Calculated properties

[r2SCAN molecular dynamics] bare amorphous Al2O3, one impact of a neutral 15 eV Ar atom, incident along the normal, aimed at a point 0.1 Å from the highest Al atom, on a line that passes 0.10 Å from Al 0.5 Å below the top and 1.69 Å from O at the top, slab at 0 K, depths below the host's highest atom, negative above it (remark: one trajectory, not a mean; a learned potential made the glass): distance between the projectile and the closest atom at time 1.3 fs = 3.79 Å, distance between the projectile and the closest atom at time 8.9 fs = 3.22 Å, distance between the projectile and the closest atom at time 16.6 fs = 2.58 Å, distance between the projectile and the closest atom at time 24.4 fs = 1.94 Å, distance between the projectile and the closest atom at time 31.7 fs = 1.59 Å, distance between the projectile and the closest atom at time 41 fs = 2.09 Å
[r2SCAN+rVV10//rev-vdW-DF2] reaction Ir(EtCp)* + O* → Ir(cyclo[C(CH2CH2)CHCHCHCH])* + OH* on Ir(100) (remark: this method puts whole depositions too far uphill; an adsorbate's ring lies on the surface, and has nearly left its metal): energy of reaction with all species adsorbed separately = -0.67 eV
[LAK ΔSCF on r2SCAN geometries] amorphous oxide of In and Ga in the atomic ratio 1:5, Ga atom (with a share of the trapped electrons; neighbours O at 1.85, 1.86 and 1.92 Å; nearest metal Ga at 2.44 Å; 4.18 Å from the defect) at interstitial H (charge -1; as a hydroxyl; nearest metals Ga at 2.6 Å, Ga at 2.6 Å, Ga at 2.7 Å, Ga at 2.8 Å and Ga at 3.0 Å) (remark: not checked against measurements; a learned potential made the glass; metals trap two of the electrons, and in HSE06 such forms are almost never as stable as charge +1; includes a lasting rearrangement of the glass; without the cell's charged background, about 0.2 eV higher per unit of positive charge): Ga 2p core-level binding energy shift relative to the Ga average in the defect-free film = -0.49 eV
[DFT (r2SCAN)] C54 TiSi2 (131) twin boundary with Sn substituting for Ti, 1.37 solute atoms nm⁻², cell setting with a shortest and c longest (remark: not checked against measurements): segregation energy at the most favourable site relative to the corresponding bulk TiSi2 site, negative if bound = -0.48 eV
[r2SCAN-D4 on a saddle from the learned potential OrbMol-v2] homogeneous gas reaction in which Ga(C2H5)3 and Ga(CH3)3 swap ligands to yield Ga(C2H5)2(CH3) and Ga(C2H5)(CH3)2 (remark: not checked against measurements; DFT didn't confirm this saddle): electronic energy change from the separated reactants to the transition structure on the singlet potential energy surface = -53.0 kJ mol⁻¹
[r2SCAN+rVV10] cluster of 5 tantalum atoms on the otherwise adsorbate-free (110) face of rutile TiO2, not reacted with the substrate (remark: this method missed its lab check; rests on an intact structure that is metastable against reacting with the surface; depends on the slab's thickness): heaped or upright form energy, taken relative to the flat-lying form = -1.58 eV
[HSE06 on r2SCAN geometries] amorphous In-Zn oxide (In:Zn = 1:2), Zn atom (bonded to 3 O; to 4 O without the defect; 1.63 Å from the defect) at an O vacancy (charge 0; the missing O was bonded to 2 In and 1 Zn; nearest metals Zn at 1.6 Å, In at 1.7 Å, In at 1.8 Å, In at 3.3 Å and Zn at 3.6 Å) (remark: such values missed their lab check; a learned potential made the glass): C_Q (e²qQ/h) of ⁶⁷Zn = -10.0 MHz
[r2SCAN+rVV10 with HSE06 band edges] rhombohedral Bi2Te3 (#166), scandium on the bismuth site, at the chemical-potential limit giving the lowest formation energy, Δμ(Sc) = -2.94 eV, Δμ(Bi) = 0 eV (elemental references) (remark: not checked against measurements): E_f(q = +2, E_F = E_VBM) = 0.91 eV, E_f(q = 0, E_F = E_VBM) = 0.19 eV, defect formation energy at mid-gap = 0.19 eV
[ωB97M-V//ωB97X-D3(BJ)] the gas-phase ion-pair formation e⁻ + Rh(CO)(NH3) → Rh(NH3)⁻ (as loosely held pieces) + CO⁺ + e⁻ (remark: not checked against measurements): minimum energy thermochemically required for the reaction at 0 K = 16.39 eV
[RPBE on rescaled r2SCAN geometries] Zr (#194), cleavage on the (10-10) plane, bulk interplanar distance at the cut d = 1.87 Å (remark: not checked against measurements): relaxed work of separation W_sep in the 1×1 surface cell (both surfaces combined) = 3.12 J/m2, unrelaxed work of separation (both surfaces combined) = 3.17 J/m2, maximum traction under rigid separation (estimated at the r2SCAN peak-traction opening) = 15.4 GPa
[optB88-vdW//rev-vdW-DF2] reaction Ru(CH2CHCHCH2)(PhEt)* → Ru(CH2CHCHCH2)* + PhEt* on Ru(10-15) precovered with 1.2 PhEt per nm², 1.69 nm² cell, PhEt: ethylbenzene (remark: the same calculation in rev-vdW-DF2 missed its lab check on clean surfaces' barriers; the barrier may be too high, as the path starts above the reactants' lowest state; the saddle has no imaginary mode on a rigid slab; the clean surface's value is doubtful): change in apparent activation energy relative to the clean surface, both measured from the gas phase = 0.19 eV
[PBEsol ΔSCF on r2SCAN+rVV10 geometries] bare Ni(111) surface, surface Ni atom (bonded to H and 9 Ni; level with the adsorbate-free surface's top heavy atom; one of 2 alike) beside the adsorbed product of the step NH3 → NH2* + H* (NH3 dissociates at a bond to H), areal coverage of 1.20 per square nanometer (remark: its calibration, in a metal, may not carry over; the product may have lower forms; about the mean of a spin-split line): Ni 2p3/2 BE (vs. E_F, one-point calibration to experiment) = 851.88 eV
[DD-PBE0] H_O in a-InScO (In:Sc = 5:1), averaged over sites, Fermi level at E_C, chemical potentials from ½O2 and ½H2 (remark: a learned potential made the glass; not checked against measurements): defect formation energy, q = +1 = 3.49 eV
[DFT (r2SCAN)] ZrN (#225), under [221] uniaxial tensile stress: min. Zr-N distance at max. stress (neighbors defined at zero strain) = 2.19 Å, d_max(Zr–N) at peak stress over pairs that are neighbors at zero strain = 2.61 Å
[r2SCAN+rVV10 on r2SCAN geometries] Ni_i in a-SiCN:H ([H] = 21 at.%), q = +1, E_F = E_g/2 above the VBM, average of the lowest-energy sites of all cells (remark: not checked against measurements; the glass is a bond-switching model; the guest binds to a flaw of the glass in some cells; the glass settled further in some cells): dissolution energy relative to bulk Ni = 1.23 eV, solution energy (atomic Ni reference) = -3.62 eV
[DFT (r2SCAN)] amorphous oxide of Ga and Zn in the atomic ratio 1:1, Ga atom (bonded to 4 O; 3.82 Å from the defect) at an O vacancy (charge 0; the missing O was bonded to 2 Ga and 1 Zn; nearest metals Ga at 1.2 Å, Ga at 1.6 Å, Zn at 2.1 Å, Zn at 2.8 Å and Ga at 3.2 Å) (remark: not checked against measurements; a learned potential made the glass; with the core hole its sign may differ): initial-state contribution to the Ga 1s binding energy shift from the average over Ga atoms in the defect-free film = -0.20 eV, initial-state Ga 1s core-level binding energy shift relative to the same atom in the defect-free structure = 0.06 eV
[r2SCAN on HSE06 geometries] hexagonal La2O3 (#164), aluminum on the lanthanum site next to zirconium on the lanthanum site, charge 0, spin 1/2, about Cs symmetry, nucleus: O with 1 Al at 1.84 Å, 1 Zr at 2.20 Å and 2 La at 2.49 Å, 2.2 Å from the atom with the most spin (remark: this charge is never the stable one): ¹⁷O C_Q = -0.95 MHz, local spin population from Voronoi analysis = 0.019 electrons
[rev-vdW-DF2 with HSE06 band edges] monoclinic As2Se3 (P21/c), K on As's site, on the 4e site with 3 Se neighbours at a mean 2.42 Å, with the pure elements as reservoirs (remark: not checked against measurements): defect formation energy at mid-gap = -1.04 eV, energetically most favorable charge state, Fermi level halfway between VBM and CBM = 0.00 e
[HSE06 + one-dimensional multiphonon theory] monoclinic ZrO2 (P21/c), interstitial Zr, net spin 0 μB at charge +2 and 1 μB at charge +1 (remark: a lower electronic state was found; near or past the s-wave limit, so it only shows fast capture; such values missed their lab check badly, and real capture can be far faster): direct non-radiative multiphonon capture cross-section for electrons at room temperature, defect initially in charge state +2 = 5.9e-14 cm², direct non-radiative multiphonon capture cross-section for electrons at 150 K, defect initially in charge state +2 = 7.4e-14 cm², direct non-radiative multiphonon capture cross-section for electrons at 450 K, defect initially in charge state +2 = 6.2e-14 cm², electron capture coefficient C_n at room temperature by direct multiphonon capture, initial charge state +2 = 3.9e-07 cm³/s, apparent activation energy for thermally activated electron capture, from σ_n(T) near 300 K, capture at charge +2 = 0.00 eV
[rev-vdW-DF2] O* on Si-terminated Mo3Si(110) with C preadsorbed at a coverage of 11.1 nm⁻², supercell area of 1.35 nm² (remark: this method missed its lab check on clean surfaces; the surface itself rearranges; the layer rearranges into a lower form than its reference; may include a further rebuilding of the surface): reaction energy of formation from gaseous H2O and gaseous H2 = -0.91 eV, E_ads − E_ads(clean surface), positive if weaker = -0.25 eV
[r2SCAN with a full core hole] amorphous oxide of In and Ga in the atomic ratio 2:1, O atom (neighbours In at 2.08 Å (which has 5 O), In at 2.15 Å (5 O), In at 2.24 Å (6 O)), sample 4, generated by quenching, no defect introduced, smeared by 1 eV, energy axis anchored to the peak position measured for ZnO (remark: not checked against measurements; a learned potential made the glass): O K-edge absorption cross section at the 1st of 3 peaks = 0.85 Mb, σ_peak (O K-edge, 2nd of 3 peaks) = 0.80 Mb, photoabsorption cross-section σ at the 3rd of 3 O K-edge peaks = 0.80 Mb
[DFT (r2SCAN)] amorphous oxide of Ga and Zn in the atomic ratio 5:1, O atom (bonded to 3 Ga; 3.41 Å from the defect) at an O vacancy (charge 0; the missing O was bonded to 2 Ga and 1 Zn; nearest metals Ga at 1.6 Å, Ga at 1.6 Å, Zn at 2.3 Å, Ga at 2.9 Å and Ga at 3.2 Å) (remark: not checked against measurements; a learned potential made the glass; with the core hole its sign may differ): initial-state contribution to the O 1s binding energy shift from the average over O atoms in the defect-free film = -0.27 eV, initial-state O 1s core-level binding energy shift relative to the same atom in the defect-free structure = 0.06 eV
[rev-vdW-DF2] Ni(CH2CHCH2)Cp adsorbed on Si-terminated NiSi2(111) precovered with 7.8 Cl per nm², supercell area of 1.15 nm² (remark: this method missed its lab check on clean surfaces): formation energy with respect to gas-phase allyl(cyclopentadienyl)nickel = -0.66 eV
[r2SCAN+rVV10] OH-terminated α-cristobalite SiO2(101) with 4.9 single Si-OH groups per nm², band of the rock of CH3 bonded to C (the lower in wavenumber of 2 such; 4 modes per cell) at the reacting site after the step O-H* + Ru(EtCp)(dmpd) → O-Ru(dmpd)* + EtCpH (dmpd = 2,4-dimethylpentadienyl), 1.6 nm² surface cell (remark: the product may have lower forms): participation of the named motion in the band = 58 %